DFT results

Formula; Case; Method; Remark; Isotropic ⁶⁹Ga hyperfine coupling a [MHz]; Axial ⁶⁹Ga hyperfine coupling b (A∥ = a + 2b) [MHz]
gallium mononitride; nickel interstitial, charge +2, spin 1, about C3v symmetry, nucleus: Ga with 4 N at 1.93 to 2.01 Å, 3.93 Å from the atom with the most spin, mean of 3 alike; HSE06; the isotropic part lacks core polarization; 6.65; 1.56